Simulation summary

Within PBEsol+D3(BJ)+SOC, InGa4AlP6 [P3m1] is found to have a computed band gap of 0.87 eV. BaMg3La2 [P4/mmm] was studied in OFR2, where its computed band gap equals 0.00 eV. KMg4Sb3 [R-3m] (+2% biaxial strain in the (0001) plane) was studied in HSE06, where its computed band gap equals 1.14 eV. PbCdSn2Te3Se [Pmmm] was studied in PBEsol, where its computed band gap equals 0.00 eV. MgSnBr6 [R-3] (biaxially strained by +3% in the (0001) plane, cell otherwise fixed) was studied in HISS+SOC, where its computed band gap equals 2.65 eV. CsLi2BiBr6 [R-3] (biaxial ε_∥ = -0.5%, (10-10) plane) was studied in HSE06, where its computed band gap equals 4.24 eV. Within HSE06, B5P3Sb2 [R3m] is found to have a computed band gap of 0.70 eV. Within HSE03, MgNiCuSn [F-43m] is found to have a computed band gap of 0.00 eV. Tl3In2Cl2Br3 [Cm] was studied in MVS, where its computed band gap equals 1.97 eV. Within HSE06, NiSe6I2 [P-1] is found to have a computed band gap of 1.57 eV. Within RS-DDH, Na2Se [Fdd2] is found to have a computed band gap of 3.27 eV. Experiment gives CdTe (phase not stated) a band gap of 1.5 eV (bulk crystal). Within TASK, cinnabar-phase CdTe is found to have a computed band gap of 1.15 eV. Within PBEsol, LaY5Al4 [P4/mmm] is found to have a computed band gap of 0.00 eV. MgCd3SeTe3 [P3m1] (under uniaxial strain of +1.5% in the [11-20] direction) was studied in HSEsol, where its computed band gap equals 1.32 eV. SrIr2As2 [I4/mmm] (on the lattice of SrNi2As2) was studied in HSE06 (remark: doubtful: it relaxed to a cell whose proportions differ from the given one's by over 8%), where its computed band gap equals 0.00 eV. CaWO4 [I41/a] (-1.5% uniaxial strain along [001]) was studied in r²SCAN, where its computed band gap equals 4.59 eV. Within BEEF-vdW, Ru6GeSi2 [P-6] is found to have a computed band gap of 0.00 eV. Y2In2BN5 [R-3m] was studied in r²SCAN, where its computed band gap equals 0.90 eV. Ga5AlP2As4 [R3] (+3.6% axial strain along [1-100] at fixed cross-section) was studied in HSE06, where its computed band gap equals 1.27 eV. Within r²SCAN, MgHgO2 [R-3m] is found to have a computed band gap of 2.27 eV. palmierite-type Ba3Nb2O8 (biaxial ε_∥ = -2.4%, (0001) plane) was studied in HSE06, where its computed band gap equals 6.20 eV. Within PBEsol, MgHgSe2 [P-4m2] (biaxially strained by +3.6% in the (001) plane, cell otherwise fixed) is found to have a computed band gap of 0.43 eV. Within PBEsol, AgScIrPt [F-43m] is found to have a computed band gap of 0.00 eV. Within r²SCAN+rVV10, CoAu5 [Cmmm] (remark: not the ground state) is found to have a computed band gap of 0.00 eV.